Calculated properties

MgO (space group Fm-3m), Cu on Mg's site, charge +1, spin 1, about Oh symmetry, nucleus: Mg with 6 O at 2.08 to 2.11 Å, 2.98 Å from the atom with the most spin, mean of 12 alike by PBEsol on HSE06 geometries (remark: the sign means little, as η is near 1) => quadrupole coupling eQVzz/h of ²⁵Mg -0.90 MHz